Computed values

[r2SCAN] amorphous AsSe6S3 (remark: a learned potential made the glass): total dielectric constant (electronic + ionic) = 7.63
[HSE06] amorphous GaAs4Te5 (remark: a learned potential made the glass): calculated E_g (without band tails) = 1.41 eV
[r2SCAN+rVV10] amorphous Zn–Sn–Si–O (27.1 at.% Zn, 8.5 at.% Sn, 6.8 at.% Si and 57.6 at.% O) (remark: a learned potential made the glass): mass density = 5.328 g/cc, Young's modulus E = 100 GPa, average coordination number of the cations = 4.62, mean bond distance = 1.960 Å, formation energy = -1.91 eV per atom
[r2SCAN+D3] amorphous GeS (atomic ratio Ge:S = 21:79) (remark: a learned potential made the glass): formation energy = -0.144 eV per atom
[HSE06] amorphous SiSeS (atomic ratio Si:Se:S = 18:14.8:67.2) (remark: a learned potential made the glass): calculated E_g (without band tails) = 3.22 eV
[r2SCAN+rVV10] amorphous Sb40S30Se30 (remark: a learned potential made the glass): mass density = 4.668 g/cc, Young's modulus E = 19.6 GPa, mean coordination = 2.56, mean bond distance = 2.576 Å, formation energy = -0.205 eV per atom
[r2SCAN with HSE06's shift] amorphous Zr–Ti–La–O (16.9 at.% Zr, 14.2 at.% Ti, 2.7 at.% La and 66.2 at.% O) (remark: a learned potential made the glass): calculated Tauc band gap = 4.32 eV, n at 633 nm = 2.262
[r2SCAN] amorphous Si–Y–Mg–O (16.5 at.% Si, 13.8 at.% Y, 8 at.% Mg and 61.7 at.% O) (remark: a learned potential made the glass): formation energy = -3.271 eV per atom
[r2SCAN+rVV10] amorphous SiN0.562 (mass density 2.308 g cm⁻³) (remark: a learned potential made the glass): Young's modulus E = 141 GPa, mean coordination = 3.58, mean bond distance = 2.006 Å, formation energy = -0.492 eV per atom, calculated pressure = -3.4 GPa
[r2SCAN] amorphous FeBP (atomic ratio Fe:B:P = 82:10:8) (remark: a learned potential made the glass): mass density = 7.266 g/cc, mean coordination = 12.2, mean bond distance = 2.520 Å, formation energy = -0.00884 eV per atom
[r2SCAN] amorphous Al–Zn–O (29.4 at.% Al, 13.2 at.% Zn and 57.4 at.% O) (remark: a learned potential made the glass): total dielectric constant (electronic + ionic) = 10.1
[r2SCAN] amorphous CoFeBP (atomic ratio Co:Fe:B:P = 62:15:13:10) (remark: a learned potential made the glass): mass density = 7.920 g/cc, mean coordination = 12.0, mean bond distance = 2.441 Å, formation energy = -0.0531 eV per atom
[r2SCAN] amorphous Ge30P10Se60 (remark: a learned potential made the glass): total dielectric constant (electronic + ionic) = 9.14
[r2SCAN with HSE06's shift] amorphous Mg–Si–O–N (20.9 at.% Mg, 20.9 at.% Si, 49.5 at.% O and 8.7 at.% N) (remark: a learned potential made the glass): calculated Tauc band gap = 5.37 eV, n at 633 nm = 1.661
[r2SCAN] amorphous GeSiTeS (atomic ratio Ge:Si:Te:S = 20:5:30:45) (remark: a learned potential made the glass): total dielectric constant (electronic + ionic) = 10.3
[r2SCAN] amorphous Si94Ca6 oxide (remark: a learned potential made the glass): total dielectric constant (electronic + ionic) = 4.52